## C14H8Cd3N10S6 in P-1
r2SCAN+rVV10 shifted to the HSE06 gap results
real part of the refractive index at 589 nm with the electric field 42° off the a axis: 1.69
principal index of refraction at λ = 589 nm with vibration direction 36° from c: 1.81
refractive index n at 55° from [010] (λ = 589 nm): 2.19

## Na2Ce2TiSiO6(CO3)2 in P-1
r2SCAN+U results
mean Bader effective charge Q_B of Na: 0.90 e
mean Bader effective charge Q_B of Ce: 2.25 e
mean Bader effective charge Q_B of Ti: 2.41 e
mean Bader effective charge Q_B of Si: 3.30 e
mean Bader effective charge Q_B of C: 2.36 e
mean Bader effective charge Q_B of O: -1.39 e

## Ca3PtGa3Sn2 in P-62m
r2SCAN results
Pt 5d orbital occupancy per atom: 9.1
occupied Pt 5d band center relative to the Fermi level: -3.19 eV
Ga 4s orbital occupancy per atom: 1.2
occupied Ga 4s band center relative to the Fermi level: -6.25 eV
Ga 4p orbital occupancy per atom: 2.4
occupied Ga 4p band center relative to the Fermi level: -3.03 eV

## SrCaSn in Pnma
r2SCAN results
m_e*[010]: 0.12 mₑ
electron mass parallel to the c-axis: 0.63 mₑ
electron effective mass m_e* along the a direction: 0.80 mₑ

## CrU2Se6 in P21/c
r2SCAN results
DOS at E_F: 0.42 per eV per atom

## La3ZnGa2 in P-3m1
r2SCAN results
DOS at E_F: 0.84 per eV per atom

## BiInSe2 in R3m
r2SCAN results
r2SCAN E_g w/o SOC: 0.54 eV

## Co8NiSi4B2 in I-42m
r2SCAN results
B 2p orbital occupancy per atom: 2.7
occupied B 2p band center relative to the Fermi level: -5.43 eV